Calculated properties

Formula  Symmetry  System  Method  Remark  Result
HfC  #225  Nb impurity, Δμi ≤ 0 and vacancy E_f ≥ 0 as the only bounds on the rich limits, no limits from other compounds  RPBE on r2SCAN geometries  the same calculation in r2SCAN missed its lab check  equilibrium activation energy of diffusion by Hf vacancies, from its most stable site (Hf-rich) 12.98 eV; equilibrium activation energy of diffusion by Hf vacancies, from its most stable site (C-rich) 11.86 eV
HfB2  #191  Al impurity, Δμi ≤ 0 and vacancy E_f ≥ 0 as the only bounds on the rich limits, no limits from other compounds  PBEsol on r2SCAN geometries  the same calculation in r2SCAN missed its lab check; may not be converged with the cell's size; this route is in doubt  equilibrium activation energy of diffusion by Hf vacancies, from its most stable site (Hf-rich) 11.93 eV; equilibrium activation energy of diffusion by Hf vacancies, from its most stable site (B-rich) 7.46 eV